| Compound | Space group | Functional | Result |
|---|---|---|---|
| wurtzite-stannite Cu2CdGeS4 | Pmn21 | r2SCAN | one-dimensional rms displacement of Cu atoms at 0 K 0.053 Å; one-dimensional rms displacement of Cd atoms at 0 K 0.046 Å; one-dimensional rms displacement of Ge atoms at 0 K 0.041 Å; one-dimensional rms displacement of S atoms at 0 K 0.050 Å |
| Ba4HfRu3O12 | R-3m | r2SCAN | one-dimensional rms displacement of Ba atoms at 0 K 0.038 Å; one-dimensional rms displacement of Hf atoms at 0 K 0.027 Å; one-dimensional rms displacement of Ru atoms at 0 K 0.030 Å; one-dimensional rms displacement of O atoms at 0 K 0.059 Å |
| NaGeSbO5 | C2/c, no. 15 | r2SCAN | one-dimensional rms displacement of Na atoms at 0 K 0.073 Å; one-dimensional rms displacement of Ge atoms at 0 K 0.034 Å; one-dimensional rms displacement of Sb atoms at 0 K 0.029 Å; one-dimensional rms displacement of O atoms at 0 K 0.057 Å |
| Tutton salt Cs2Mn(SO4)2·6H2O | - | r2SCAN+U | one-dimensional rms displacement of Cs atoms at 0 K 0.052 Å; one-dimensional rms displacement of Mn atoms at 0 K 0.054 Å; one-dimensional rms displacement of H atoms at 0 K 0.138 Å; one-dimensional rms displacement of S atoms at 0 K 0.051 Å; one-dimensional rms displacement of O atoms at 0 K 0.076 Å |
| BaAl2S4 (barium thioaluminate) | Cccm, no. 66 | r2SCAN+rVV10 | one-dimensional rms displacement of Ba atoms at 0 K 0.042 Å; one-dimensional rms displacement of Al atoms at 0 K 0.053 Å; one-dimensional rms displacement of S atoms at 0 K 0.054 Å |
| CsRb3Se2 | Pmc2_1, no. 26 | r2SCAN+rVV10 | one-dimensional rms displacement of Cs atoms at 0 K 0.053 Å; one-dimensional rms displacement of Rb atoms at 0 K 0.058 Å; one-dimensional rms displacement of Se atoms at 0 K 0.055 Å |
| Ba2GeTe2Se2 | P2_1/m, no. 11 | r2SCAN+rVV10 | one-dimensional rms displacement of Ba atoms at 0 K 0.044 Å; one-dimensional rms displacement of Ge atoms at 0 K 0.043 Å; one-dimensional rms displacement of Te atoms at 0 K 0.046 Å; one-dimensional rms displacement of Se atoms at 0 K 0.046 Å |
| Rb2PO3F (rubidium monofluorophosphate) | Pnma, no. 62 | r2SCAN | one-dimensional rms displacement of Rb atoms at 0 K 0.053 Å; one-dimensional rms displacement of P atoms at 0 K 0.049 Å; one-dimensional rms displacement of O atoms at 0 K 0.077 Å; one-dimensional rms displacement of F atoms at 0 K 0.082 Å |
| Li2GeF6 | P321 | r2SCAN | one-dimensional rms displacement of Li atoms at 0 K 0.091 Å; one-dimensional rms displacement of Ge atoms at 0 K 0.038 Å; one-dimensional rms displacement of F atoms at 0 K 0.062 Å |
| SrGeIrO6 | P-31c, no. 163 | r2SCAN | one-dimensional rms displacement of Sr atoms at 0 K 0.041 Å; one-dimensional rms displacement of Ge atoms at 0 K 0.036 Å; one-dimensional rms displacement of Ir atoms at 0 K 0.027 Å; one-dimensional rms displacement of O atoms at 0 K 0.055 Å |
| TeSe5 | C2 | r2SCAN+rVV10 | one-dimensional rms displacement of Te atoms at 0 K 0.043 Å; one-dimensional rms displacement of Se atoms at 0 K 0.049 Å |
| Tb3WO6(BO3) | P63 | r2SCAN | one-dimensional rms displacement of Tb atoms at 0 K 0.031 Å; one-dimensional rms displacement of W atoms at 0 K 0.026 Å; one-dimensional rms displacement of B atoms at 0 K 0.051 Å; one-dimensional rms displacement of O atoms at 0 K 0.055 Å |
| RbDy(SO4)2 (rubidium dysprosium sulfate) | Pnna, no. 52 | r2SCAN | one-dimensional rms displacement of Rb atoms at 0 K 0.053 Å; one-dimensional rms displacement of Dy atoms at 0 K 0.033 Å; one-dimensional rms displacement of S atoms at 0 K 0.042 Å; one-dimensional rms displacement of O atoms at 0 K 0.060 Å |
| Ni2TiIn | Fm-3m | r2SCAN | one-dimensional rms displacement of Ni atoms at 0 K 0.050 Å; one-dimensional rms displacement of Ti atoms at 0 K 0.043 Å; one-dimensional rms displacement of In atoms at 0 K 0.037 Å |
| Ba10(PO4)6S | P-3 | r2SCAN | one-dimensional rms displacement of Ba atoms at 0 K 0.039 Å; one-dimensional rms displacement of P atoms at 0 K 0.043 Å; one-dimensional rms displacement of O atoms at 0 K 0.066 Å; one-dimensional rms displacement of S atoms at 0 K 0.056 Å |
| Ba3BiO | Pm-3m | r2SCAN+rVV10 | one-dimensional rms displacement of Ba atoms at 0 K 0.043 Å; one-dimensional rms displacement of Bi atoms at 0 K 0.038 Å; one-dimensional rms displacement of O atoms at 0 K 0.068 Å |
| Sr3NF3 | Pm-3m, no. 221 | r2SCAN | one-dimensional rms displacement of Sr atoms at 0 K 0.042 Å; one-dimensional rms displacement of N atoms at 0 K 0.060 Å; one-dimensional rms displacement of F atoms at 0 K 0.071 Å |
| Lu6RuO12 | R-3, no. 148 | r2SCAN | one-dimensional rms displacement of Lu atoms at 0 K 0.030 Å; one-dimensional rms displacement of Ru atoms at 0 K 0.030 Å; one-dimensional rms displacement of O atoms at 0 K 0.055 Å |
| Zn3BeO4 | Pmn2_1, no. 31 | r2SCAN | one-dimensional rms displacement of Zn atoms at 0 K 0.042 Å; one-dimensional rms displacement of Be atoms at 0 K 0.059 Å; one-dimensional rms displacement of O atoms at 0 K 0.052 Å |
| KZn2(BO3)Cl2 | R32 | r2SCAN | one-dimensional rms displacement of K atoms at 0 K 0.074 Å; one-dimensional rms displacement of Zn atoms at 0 K 0.046 Å; one-dimensional rms displacement of B atoms at 0 K 0.056 Å; one-dimensional rms displacement of O atoms at 0 K 0.064 Å; one-dimensional rms displacement of Cl atoms at 0 K 0.071 Å |
| V2GaC | P63/mmc | r2SCAN | one-dimensional rms displacement of V atoms at 0 K 0.036 Å; one-dimensional rms displacement of Ga atoms at 0 K 0.041 Å; one-dimensional rms displacement of C atoms at 0 K 0.049 Å |
| double perovskite Sr2LaBiO6 | - | r2SCAN | one-dimensional rms displacement of Sr atoms at 0 K 0.043 Å; one-dimensional rms displacement of La atoms at 0 K 0.033 Å; one-dimensional rms displacement of Bi atoms at 0 K 0.027 Å; one-dimensional rms displacement of O atoms at 0 K 0.063 Å |
| Si2Te3 (disilicon tritelluride) | P-31m, no. 162 | r2SCAN+rVV10 | one-dimensional rms displacement of Si atoms at 0 K 0.056 Å; one-dimensional rms displacement of Te atoms at 0 K 0.042 Å |
| CaBe2As2 | P-3m1, no. 164 | r2SCAN | one-dimensional rms displacement of Ca atoms at 0 K 0.050 Å; one-dimensional rms displacement of Be atoms at 0 K 0.072 Å; one-dimensional rms displacement of As atoms at 0 K 0.039 Å |